Computed values

amorphous InGaZnO4 of low density (5.24 g/cm³), O atom (bonded to 1 In and 2 Ga; 2.95 Å from the defect) at an O vacancy holding one H (charge +1; as H on metal; the missing O was bonded to 1 In, 1 Ga and 1 Zn; nearest metals Ga at 1.6 Å, Zn at 2.1 Å, In at 2.5 Å, Zn at 3.0 Å and In at 3.6 Å); HSE06 on r2SCAN geometries (remark: such values missed their lab check; a learned potential made the glass); C_Q(¹⁷O): 6.21 MHz